DFT results

crystal  space group  method  remark  energy of mixing from BaRuO3 and PbRuO3 in the P63mc structure [meV/atom]
BaPbRu2O6  P3m1, No. 156  SG4  doubtful: the cell and its end members may not have kept one structure  5.648